Rh (space group No. 225), substitutional Pt (Rh site) at the 1/2⟨110⟩ dislocation of edge character, 1/2⟨110⟩(111) slip system, dislocation line along ⟨112⟩, one defect every 9.3 Å along the dislocation by PBEsol => Pt nearest-neighbour distance at the dislocation core 2.61 angstrom, Loewdin partial charge of the platinum atom at the dislocation core 0.26 e, distance of the lowest-energy site from the dislocation core centre 4.4 angstrom, excess Voronoi volume of its most stable site in the clean dislocation core 7.6 %
anatase TiO2 (space group I41/amd), Cu on Ti's site, net spin 2 μB at charge -1 and 1 μB at charge -2 by r2SCAN (remark: such energies were too low in their lab check) => vertical emission energy for recombination of a conduction band electron with the defect in charge state -1 0.33 eV, vertical optical ionization energy, electron to the conduction band, initial charge state -2 2.04 eV
gaseous CuCl(NH2), name: amidochlorocopper by G0W0@ωB97X-D3(BJ)//ωB97X-D3(BJ) (remark: not checked against measurements) => ionisation energy of occupied level 13, counted from the highest, degenerate levels grouped 12.5 eV, ionisation energy of occupied level 14, counted from the highest, degenerate levels grouped 13.5 eV, ionisation energy of occupied level 15, counted from the highest, degenerate levels grouped 15.7 eV, ionisation energy of occupied level 16, counted from the highest, degenerate levels grouped 17.8 eV, ionisation energy of occupied level 17, counted from the highest, degenerate levels grouped 23.4 eV, ionisation energy of occupied level 18, counted from the highest, degenerate levels grouped 27.2 eV
wurtzite GaN (space group No. 186), In–F complex (In_Ga–F_i), charge 0, spin 1/2, about C1 symmetry, nucleus: Ga with 4 N at 1.93 to 1.95 Å, 4.54 Å from the atom with the most spin by HSE06 (remark: this charge is never the stable one) => CQ(⁶⁹Ga) 3.99 MHz, quadrupolar asymmetry parameter ηQ 0.30, Voronoi spin population of the atom 0.005 electrons, Ns↑ − Ns↓ in the atom's PAW sphere 0.001 electrons, p contribution to the site's PAW-sphere spin magnetisation 0.004 electrons, d-projected spin magnetization within the atom's PAW sphere 0.001 electrons